According to optB88-vdW, a neutral Ti-on-Hf antisite (site 3 of 4) in Hf4TiC2N3 (space group Cm) (30-atom cell) has an average DOS within approximately ±0.4 eV of the Fermi level of 0.251 states/eV per atom.
At the DFT-LDA level, a NiLaBN(100) slab (space group P4/nmm) (film thickness 3.7 Å) shows an E_vac − E_F of 3.0 eV.
According to DFT-LDA, Ti3Ta3Al2C4 (space group P3m1) (remark: doubtful: it includes the strain energy of another functional's geometry) has a formation enthalpy of -0.7 eV per atom.
According to PBE+D3, ordered Ga2Se1.5Te1.5 (space group Cm) (remark: doubtful: it includes the strain energy of another functional's geometry) has a formation enthalpy of -0.3 eV per atom.
According to LAK, ordered W0.25Mo0.75N (space group P-6m2) has an average DOS within approximately ±0.4 eV of the Fermi level of 0.358 states/eV per atom.
At the DFT (PBE) level, α-hafnium shows a unit-cell edge length a of 3.201 angstrom and a cell parameter along the c axis of 5.058 angstrom. Experiment gives it a = 3.206, c = 5.087 Å (hexagonal).
At the DFT (PBE) level, a neutral platinum vacancy (V_Pt) in ZnAgPt2 (space group Pmmm) (in-plane biaxial strain of +1%, (100)-oriented ({100} in the tetragonal setting), supercell size 32 atoms) shows an average DOS within approximately ±0.4 eV of the Fermi level of 0.379 states/eV per atom.
At the DFT (PBE) level, Ga3Ta (space group I4/mmm) shows a theoretical band-gap energy of 0.0 eV.